DFT results

Crystal	System	Method	Result
gas-phase protolysis Ru(CH3)Cp(CO)2 + HCOOH → Ru(HCOO)(CH3)(CO)2 + CpH	-	ωB97X-D3(BJ)	r(Ru–O) for the bond formed in the first product 2.15 Å; Mayer bond order (MBO) of the newly formed Ru–O bond in the first product 0.77; Hirshfeld atomic charge of ruthenium in product 1 0.44 e; newly formed H–C bond distance in product 2 1.11 Å; Mayer bond order (MBO) of the newly formed H–C bond in the second product 0.92
an intermediate of the gas-phase ligand exchange Ru(acac)2(CO)2 + AlH3 → RuH(acac)(CO)2 + AlH2(acac)	singlet, with both the old and the new bonds; acac: acetylacetonate	ωB97X-D3(BJ)	Ru–O distance (bond broken in the reaction) 2.11 Å; Mayer bond order of the reaction's scissile Ru–O bond 0.31; Al–H distance (bond broken in the reaction) 1.78 Å; Mayer bond order of the reaction's scissile Al–H bond 0.34; d(Ru–H) for the bond formed by the reaction 1.63 Å; Ru-H MBO (bond formed on reaction) 0.60